First-principles data

Crystal & Symmetry & Functional & Electron effective mass for density of states calculations [m0] & Effective density of states for electrons at room temperature [cm^-3] & Energy separation between the two lowest conduction bands [eV] & Hole effective mass [m0] & Hole density-of-states effective mass [m0] & Effective density of states at the valence band edge at room temperature [cm^-3] \\
\hline
AgLaCaSe₂S & No. 63 & r2SCAN+rVV10 & 1.1 & 3.1e+19 & 0.08 & 1.2 & 1.1 & 2.9e+19 \\